Q: What does r²SCAN give for B9Li4S9 (space group P-1)?
A: The average net Bader charge per Li atom is 0.90 e, the average net Bader charge per B atom is 0.90 e and the average net Bader charge per S atom is -1.30 e.

Task: estimate the r²SCAN result for CaF3In (space group R3m).
Answer: average net Bader charge per Ca atom 1.68 e, average net Bader charge per In atom 0.87 e and average net Bader charge per F atom -0.85 e

Task: estimate the r²SCAN result for AuGeMg4 (space group P4/mmm).
Answer: average net Bader charge per Mg atom 1.51 e, average net Bader charge per Au atom -3.14 e and average net Bader charge per Ge atom -2.89 e

Task: estimate the r²SCAN result for Rh5Pt3 (space group P4/mmm).
Answer: average net Bader charge per Rh atom 0.13 e and average net Bader charge per Pt atom -0.21 e

Task: estimate the r²SCAN result for Al2MnZn (space group I-4m2).
Answer: average net Bader charge per Mn atom -0.39 e, average net Bader charge per Zn atom -0.82 e and average net Bader charge per Al atom 0.61 e

Q: What does r²SCAN give for HoIn2Ni9 (space group P4/mbm)?
A: The average net Bader charge per Ho atom is 1.65 e, the average net Bader charge per Ni atom is -0.27 e and the average net Bader charge per In atom is 0.41 e.

Task: estimate the r2SCAN+rVV10 result for C12H14Cl4N2O2U (space group P-1).
Answer: average net Bader charge per N atom -1.35 e, average net Bader charge per H atom 0.17 e, average net Bader charge per U atom 2.88 e, average net Bader charge per C atom 0.17 e, average net Bader charge per O atom -0.93 e and average net Bader charge per Cl atom -0.68 e

Q: What does r²SCAN give for Ba2Ge3In (space group Cm)?
A: The average net Bader charge per Ba atom is 1.21 e, the average net Bader charge per In atom is -0.28 e and the average net Bader charge per Ge atom is -0.71 e.

Q: What does r2SCAN+rVV10 give for C11H11NO6 (space group P-1)?
A: The average net Bader charge per C atom is 0.33 e, the average net Bader charge per H atom is 0.18 e, the average net Bader charge per O atom is -0.99 e and the average net Bader charge per N atom is 0.35 e.

Task: estimate the r²SCAN result for La3Rh2Sn4 (space group C2/m).
Answer: average net Bader charge per La atom 1.43 e, average net Bader charge per Rh atom -0.96 e and average net Bader charge per Sn atom -0.59 e

Task: estimate the r²SCAN result for HfZr2Fe2Pd2As4 (space group Pm).
Answer: average net Bader charge per Hf atom 1.70 e, average net Bader charge per Zr atom 1.60 e, average net Bader charge per Fe atom 0.12 e, average net Bader charge per Pd atom -0.51 e and average net Bader charge per As atom -1.03 e

Q: What does r2SCAN+rVV10 give for As3KMg4 (space group R-3m)?
A: The average net Bader charge per K atom is 0.77 e, the average net Bader charge per Mg atom is 1.58 e and the average net Bader charge per As atom is -2.36 e.

Task: estimate the r²SCAN result for Sc4Rh2PdAu (space group R-3m).
Answer: average net Bader charge per Sc atom 1.60 e, average net Bader charge per Rh atom -1.64 e, average net Bader charge per Pd atom -1.47 e and average net Bader charge per Au atom -1.65 e

Task: estimate the r²SCAN result for Hf4TiZr3 (space group Pmm2).
Answer: average net Bader charge per Hf atom 0.21 e, average net Bader charge per Zr atom -0.28 e and average net Bader charge per Ti atom 0.02 e

Q: What does r2SCAN+rVV10 give for C18H22CoN4O16 (space group P-1)?
A: The average net Bader charge per N atom is 0.39 e, the average net Bader charge per H atom is 0.18 e, the average net Bader charge per Co atom is 1.46 e, the average net Bader charge per C atom is 0.37 e and the average net Bader charge per O atom is -0.86 e.

Q: What does r²SCAN give for Ga4Mg2Sr (space group Immm)?
A: The average net Bader charge per Sr atom is 1.34 e, the average net Bader charge per Mg atom is 1.47 e and the average net Bader charge per Ga atom is -1.07 e.

Task: estimate the r²SCAN result for Co6ScZn6 (space group Immm).
Answer: average net Bader charge per Sc atom 1.62 e, average net Bader charge per Co atom -0.26 e and average net Bader charge per Zn atom -0.01 e

Q: What does r2SCAN+rVV10 give for Cs4CuAgP2 (space group C2/m)?
A: The average net Bader charge per Cs atom is 0.69 e, the average net Bader charge per Cu atom is -0.07 e, the average net Bader charge per Ag atom is -0.21 e and the average net Bader charge per P atom is -1.24 e.

Q: What does r²SCAN give for CrIr (space group Pnma)?
A: The average net Bader charge per Cr atom is 0.92 e and the average net Bader charge per Ir atom is -0.92 e.

Task: estimate the r²SCAN result for B4Ti2V (space group Immm).
Answer: average net Bader charge per Ti atom 1.27 e, average net Bader charge per V atom 1.31 e and average net Bader charge per B atom -0.96 e

Task: estimate the r²SCAN result for Pm2O3 (space group P-3m1).
Answer: average net Bader charge per Pm atom 2.14 e and average net Bader charge per O atom -1.43 e

Q: What does r2SCAN+rVV10 give for BaCdHSb (space group P4/nmm)?
A: The average net Bader charge per Ba atom is 1.38 e, the average net Bader charge per Cd atom is 0.27 e, the average net Bader charge per Sb atom is -0.94 e and the average net Bader charge per H atom is -0.71 e.

Task: estimate the r2SCAN+rVV10 result for C14H17F2NO4 (space group P-1).
Answer: average net Bader charge per C atom 0.47 e, average net Bader charge per H atom 0.05 e, average net Bader charge per O atom -1.19 e, average net Bader charge per N atom -1.30 e and average net Bader charge per F atom -0.68 e

Task: estimate the r²SCAN result for Mn12P7Zr2 (space group P-6).
Answer: average net Bader charge per Zr atom 1.66 e, average net Bader charge per Mn atom 0.54 e and average net Bader charge per P atom -1.39 e